First-principles data

Calculations on the point defect V_Sn in rutile SnO₂ (charge -2, spin 1, about Ci symmetry, nucleus: O with 2 Sn at 2.07 to 2.10 Å, with the most spin, mean of 2 alike) with r²SCAN on HSE06 geometries (remark: this charge is never the stable one; in a test radical the isotropic part was over 25% off the all-electron value) yield an isotropic hyperfine interaction with the oxygen-17 nucleus of -50.5 MHz and an A_dip(¹⁷O) (A∥ = A_iso + 2A_dip) of -62.9 MHz. With RPBE + harmonic transition-state theory on rescaled r²SCAN geometries and vibrations, we obtain for P migration by the interstitial mechanism in NiAl (space group Pm-3m) (under 1 bar each of PH3 and H2, as if the solution stayed dilute and no compound formed) (remark: not checked against measurements) a log₁₀ of the permeability Φ (atoms m⁻¹ s⁻¹) at 100 °C of -30.8, a log₁₀ of the permeability Φ (atoms m⁻¹ s⁻¹) at 400 °C of -6.7 and a log₁₀ of the permeability Φ (atoms m⁻¹ s⁻¹) at 800 °C of 4.5.